First-principles data

When Ru(chd) adsorbed on Ru(0001) precovered with 7.5 CO per nm² (1.59 nm² cell, chd: 1,3-cyclohexadiene) is calculated with r2SCAN+rVV10//rev-vdW-DF2 (remark: the same calculation in rev-vdW-DF2 missed its lab check on clean surfaces; the clean surface's cell may differ in width), the change in adsorption energy from the clean surface (positive if weaker) is 0.24 eV. When an Al atom (bonded to 5 O at 1.80 to 2.06 Å and 1 N at 1.99 Å; 2.1 Å into the amorphous Al2O3 from the electrode's outer plane) in a stack of amorphous Al2O3 between TaN(001) electrodes with 4.8 more O per nm² is calculated with LAK ΔSCF on r2SCAN geometries (remark: atoms' shifts narrowly missed their lab check; one small model of the interface; the stack has a lower, rebuilt form; the oxide's binding energies are probably too high), the core-level Al 2p binding energy (from the Fermi level, calibrated to one measured line) is 75.17 eV. We ran r2SCAN+rVV10 on the etch step (*N)2SiF2 + H2S(g) → (*N)SiF2(SH) + *NH (H2S breaking the Si-N back bond; once the site has reacted with 1 HF; the site also has a dative bond to *NH2) on NH2/NH-terminated β-Si3N4(0001) (6.0 NH2/nm², 6.0 NH/nm²) (cell area 1.50 nm²) and found that its zero-point correction to the activation barrier (from the adsorbed state) is -0.04 eV, its zero-point correction to the transition-state energy (relative to the separated reactants) is 0.01 eV, its zero-point correction to the adsorption energy before reaction is 0.05 eV and its zero-point correction to the reaction energy (from the separated reactants to the product) is 0.14 eV. We ran RPBE on Au-Al divacancy in AuAl in P21/m (cell with β = 92°) (remark: the same calculation in r2SCAN missed its lab check on diffusion in compounds; a lower path may exist) and found that its migration barrier (across (100)) is 0.79 eV, its activation energy of diffusion, formation plus migration (across (100), stoichiometric crystal at 300 °C) is 1.95 eV, its migration barrier (along b) is 0.34 eV, its activation energy of diffusion, formation plus migration (along b, stoichiometric crystal at 300 °C) is 1.50 eV, its migration barrier (across (001)) is 0.73 eV and its activation energy of diffusion, formation plus migration (across (001), stoichiometric crystal at 300 °C) is 1.89 eV.